With one-shot HSE06 on r2SCAN+rVV10 orbitals and geometries, we obtain for a free-standing (001) film of 6 cation layers cut from monoclinic (P21/c) HfO2 (in-plane lattice relaxed, with areas as cut, bare) (remark: not checked against measurements) a γ_surf (mean of both faces) of 1.40 J/m² and an energy measured from that of the bulk P21/c monoclinic structure of 384.3 meV per cation.